Ti(NMe2)4 adsorbed on bare W(110), coverage 0.88 per nm², intact / vdW-DF2 (remark: at best metastable, as a reacted form is lower in r2SCAN+rVV10) / shortest N-W bond length between adsorbate and surface 2.34 Å